Calculated properties

compound, symmetry, system, functional, remark, result, experimental value
Cd3ZnSSe3, Pm, "neutral Zn vacancy, 32-atom cell", r²SCAN, -, "avg. 1NN radial relaxation around the defect (+ outward, − inward) 0.055 angstrom; max. displacement of host atoms 0.245 angstrom", -
FePt2Ni6, C2/m, "(001) surface, 14.4 Å film", r²SCAN, -, mean density of states in a window of roughly ±0.2 eV centred on E_F 0.893 states/eV per atom; spin polarization near E_F -68.44 %; largest on-site spin moment 3.201 μ_B, -
stibnite antimony trisulfide, Pnma, -, r2SCANh, -, computed largest E_g near the Fermi energy 1.851 eV; computed gap between the highest occupied and lowest unoccupied levels 1.851 eV, "band gap = 1.78 eV (298 K, direct)"
hafnium zirconium titanium sulfide HfZrTiS6, Cm, "nanosheet, 1L", r2SCAN+D3(BJ), -, computed lowest direct bandgap 0.933 eV, -
tantalum molybdenum chromium nitride Ta2MoCrN4, P-6m2, -, PET-OMat-S (machine-learned potential), -, frequency of the lowest Γ-point optical mode (negative values denote imaginary frequencies) 85.65 cm⁻¹, -
intermetallic Pt2CuIn4 (10-11), R-3m, d_slab = 11.0 Å, r²SCAN, -, electron work function 4.0 eV, -
cadmium mercury telluride CdHg6Te7, P1, "neutral vacancy on the mercury sublattice (VHg) (site 2 of 6), 28-atom supercell, referenced to the pure elements", r²SCAN, doubtful: it includes the strain energy of another functional's geometry, formation energy E_f 1.3 eV, -
copper iridium sulfide CuIrS2, R-3m, "(11-20) face, d_slab = 3.6 Å", rev-vdW-DF2, doubtful: it includes the strain energy of another functional's geometry, γ_surf 1.0 J/m2, -
Sc5Sb4Se (100), Immm, d_slab = 8.1 Å, PET-OMat-S (machine-learned potential), -, γ_surf 0.9 J/m2, -
manganese platinum selenide MnPt2Se6, C2/m, "nanosheet, 1L", HLE16, -, computed bandgap 0.3 eV, -
intermetallic Co2AgAl4 (11-20), R-3m, d_slab = 4.2 Å, r²SCAN, doubtful: it includes the strain energy of another functional's geometry, γ_surf 1.5 J/m2, -
Y5SnSe4, I4/m, "(100) surface, 13.7 Å film", r²SCAN, doubtful, mean density of states in a window of roughly ±0.2 eV centred on E_F 0.437 states/eV per atom, -
intermetallic Ni4AuIn, F-43m, "substitutional mercury on the gold site (HgAu), site fraction 1/4", r2SCAN+SOC, not the ground state; doubtful, mean density of states in a window of roughly ±0.4 eV centred on E_F 1.014 states/eV per atom, -
barium hafnium oxide Ba2HfO4, I4/mmm, "(001) face, d_slab = 13.3 Å", MACE-MPA-0 (machine-learned potential), -, γ_surf 0.5 J/m2, -
Sr2ZnAsBi, P21/m, -, mBEEF, -, computed largest E_g near the Fermi energy 0.411 eV; computed gap between the highest occupied and lowest unoccupied levels 0.411 eV, -
lanthanum molybdenum oxide La2MoO6, I41/acd, "substitutional copper on the molybdenum site (CuMo), site fraction 1/4", r²SCAN, -, net spin magnetisation per cell 5 μ_B; largest on-site spin moment 1.050 μ_B, -
Cd2Hg2SSe3, Amm2, -, HSE06, -, CBM effective mass 0.07 mₑ, -
intermetallic Sc3HfZn4, P4/mmm, "neutral vacancy on the scandium sublattice (VSc) (site 1 of 2), 32-atom supercell, referenced to the pure elements", PET-OMat-S (machine-learned potential), -, formation energy E_f 2.0 eV, -
nickel tin antimonide Ni3Sn2Sb, Cmcm, -, MACE-MPA-0 (machine-learned potential), without LO-TO splitting, maximum zone-center phonon frequency (no LO-TO splitting) 250 cm⁻¹, -
MgAl2O4 spinel, Fd-3m, -, HSE06, -, a 8.078 angstrom, "a = 8.08 Å (spinel, 299 K, X-ray diffraction)"
tungsten molybdenum carbide WMoC, P-3m1, "(10-10) face, d_slab = 5.3 Å", HSE06, -, computed bandgap 0.0 eV, -
tungsten molybdenum chromium nitride W2MoCrN4, P-6m2, "(11-20) face, d_slab = 7.0 Å", HSE06, doubtful: it includes the strain energy of another functional's geometry, γ_surf 2.3 J/m2, -
indium gallium antimonide In3Ga4Sb7, I-4m2, "neutral vacancy on the antimony sublattice (VSb) (site 2 of 4), supercell size: 28 atoms", HSE06, -, computed gap between the highest occupied and lowest unoccupied levels 0.000 eV, -
rubidium scandium telluride RbScTe2, R3m, "substitutional sulfur on the tellurium site (STe) (site 2 of 2), site fraction 1/14", r2SCAN+rVV10, doubtful: it includes the strain energy of another functional's geometry, substitution energy -0.8 eV, -